r²SCAN+rVV10 shifted to the HSE06 gap predicts that rhombohedral ordered GeTe0.75Se0.25 in R3m, #160 has a theoretical onset above band gap of 0.09 eV, an onset of direct absorption at 10 per μm of 1.08 eV, a direct absorption at 589 nm of 110 per μm and an efficiency of an ideal solar cell 0.5 μm thick by direct absorption of 12.9 %. r²SCAN+rVV10 shifted to the HSE06 gap gives hexagonal Cs4Na2BiSb in P-6m2, #187 a theoretical onset above band gap of 0.32 eV, an onset of direct absorption at 10 per μm of 1.74 eV, a direct absorption at 589 nm of 30 per μm and an efficiency of an ideal solar cell 0.5 μm thick by direct absorption of 21.2 %. r²SCAN+rVV10 shifted to the HSE06 gap predicts that orthorhombic BaLaAgSe3 in Pnma, #62 has a theoretical onset above band gap of 0.24 eV, an onset of direct absorption at 10 per μm of 3.07 eV, a direct absorption at 589 nm of 0.050 per μm and an efficiency of an ideal solar cell 0.5 μm thick by direct absorption of 14.7 %. r²SCAN+rVV10 shifted to the HSE06 gap gives monoclinic Tl2CeAg2S4 in C2/m, #12 a theoretical onset above band gap of 0.36 eV, an onset of direct absorption at 10 per μm of 2.33 eV, a direct absorption at 589 nm of 1.7 per μm and an efficiency of an ideal solar cell 0.5 μm thick by direct absorption of 17.7 %. r²SCAN shifted to the HSE06 gap predicts that orthorhombic MgMn2S4 in Imma, #74 has a theoretical onset above band gap of 0.42 eV, an onset of direct absorption at 10 per μm of 1.58 eV, a direct absorption at 589 nm of 8.1 per μm and an efficiency of an ideal solar cell 0.5 μm thick by direct absorption of 16.8 %. r²SCAN shifted to the HSE06 gap predicts that orthorhombic CaPdPt2O6 in Cmmm, #65 has a theoretical onset above band gap of 0.38 eV, an onset of direct absorption at 10 per μm of 2.92 eV, a direct absorption at 589 nm of 0.41 per μm and an efficiency of an ideal solar cell 0.5 μm thick by direct absorption of 15.6 %. r²SCAN shifted to the HSE06 gap gives monoclinic CeY3S6 in P21/m, #11 a theoretical onset above band gap of 1.33 eV, an onset of direct absorption at 10 per μm of 4.07 eV, a direct absorption at 589 nm of 0.93 per μm and an efficiency of an ideal solar cell 0.5 μm thick by direct absorption of 12.6 %. r²SCAN shifted to the HSE06 gap gives orthorhombic CaYAuS3 in Cmcm, #63 a theoretical onset above band gap of 0.17 eV, an onset of direct absorption at 10 per μm of 3.40 eV, a direct absorption at 589 nm of 0.00 per μm and an efficiency of an ideal solar cell 0.5 μm thick by direct absorption of 10.9 %.